First-principles data

Within HSE06@PBE, a 2D sheet of ZrPtSe2Te2 (biaxially strained in plane by +3%) is found to have a computed smallest direct gap of 1.232 eV.
WC-type NbN was studied in PBE, where its density of states within about 0.2 eV of the Fermi level equals 0.114 states/eV per atom and its energy relative to the rocksalt structure equals -174.2 meV/atom.
Mg3CdO4 [Cm] (at 4 GPa) was studied in PBEsol, where its computed smallest direct gap equals 1.556 eV.
Nb2AsP [Imm2] (+1.5% uniaxial strain along [001], other dimensions held) was studied in PBE, where its energy relative to the unstrained cell equals 2.877 meV/atom and its uniaxial stress, positive in tension equals 3.398 GPa.
Within PBEsol, MgCdZn2O4 [P3m1] (P3m1 order with 30% unlike pairs) is found to have a density of 5.344 g/cm³, a mean distance to the nearest neighbour of 1.991 Å, a lattice constant a of 3.312 Å and a lattice constant c of 21.68 Å.
Sc2InAlN4 [P3m1, trigonal] was studied in PBEsol (remark: without LO-TO splitting), where its highest zone-center phonon equals 719 cm-1.
Within PBE, MoGeSi [Cmcm, orthorhombic] (+1% (010) biaxial strain) is found to have a computed band gap of 0.00 eV.
Within PBEsol, CoNiSi4 [P4/nmm] (+3.6% shear strain between [001] and [100]) is found to have a density of states within about 0.4 eV of the Fermi level of 0.204 states/eV per atom, an energy relative to the unstrained cell of 5.667 meV/atom and a shear stress of 3.801 GPa.
Sn3GeO8 [C2/m, monoclinic] (-4.5% uniaxial deformation along [100]) was studied in rigid-ion Morse (force field), where its volume equals 11.1 Å³/atom.
Within PBEsol, SrSi2 [P4_132, cubic] ((001)-plane biaxial strain: +2.25%, cell clamped out of plane) is found to have a computed band gap of 0.00 eV. As measured, unstrained SrSi2 (SrSi2 type, P4332) has a band gap of 0.04 eV (thermal gap from carrier density at 180-300 K, Hall carrier density).
Within r²SCAN, ThSi2 [Fm-3m, cubic] is found to have a density of states within about 0.2 eV of the Fermi level of 0.704 states/eV per atom and an energy relative to the I41/amd structure of 855.3 meV/atom.
Within r2SCAN0, AlBN2 [Amm2, orthorhombic] (at a pressure of 1 GPa) is found to have a computed smallest direct gap of 5.419 eV.
Ba3ZrRuSnO9 [Amm2, orthorhombic] was studied in PBEsol (remark: doubtful: it includes the strain energy of another functional's geometry), where its formation energy equals -2.52 eV/atom.
Within PBE, ferrite (Fe) (+1% (001) biaxial strain) is found to have a density of 8.094 g/cm³, a mean distance to the nearest neighbour of 2.460 Å, a shortest distance from Fe to its first shell of neighbours of 2.460 Å, a longest distance from Fe to its first shell of neighbours of 2.460 Å and a strain normal to the (001) plane of -0.994 %. In the lab, unstrained Fe (Im-3m) shows a density of 7870 kg/m³ (at STP).
ZrTi3O8 [C2/m] was studied in rigid-ion Morse (force field), where its volume equals 11.0 Å³/atom.
Within PBEsol, Ga2AlNAs2 [P3m1, trigonal] ((0001)-plane biaxial strain: +1.5%, cell clamped out of plane) is found to have a density of states within about 0.2 eV of the Fermi level of 0.105 states/eV per atom.